Calculated properties

Formula; Theory; Result
atomic Al adsorbed on Al-terminated γ-TiAl(110); rev-vdW-DF2; "shortest adsorbate-to-substrate Al–Ti bond distance 2.68 angstrom; shortest Al(adsorbate)–Al(surface) bond length 2.79 angstrom"
AlFI2 adsorbed on Al-terminated Al3Ti(110); rev-vdW-DF2; "shortest adsorbate-to-substrate Al–Ti bond distance 2.68 angstrom; shortest Al(adsorbate)–Al(surface) bond length 2.76 angstrom; shortest adsorbate-to-substrate F–Al bond distance 1.89 angstrom; shortest adsorbate-to-substrate I–Al bond distance 2.88 angstrom; aluminum–fluorine bond length in the adsorbate 1.87 angstrom; longest Al-I bond length in the adsorbate 2.70 angstrom"